First-principles data

Formula; Symmetry; Case; Theory; r_min(N–As), charge state q = +1 [Å]; r_min(N–As), charge state q = 0 [Å]
zinc-blende InAs; F-43m; interstitial N; HSE06; 1.77; 1.78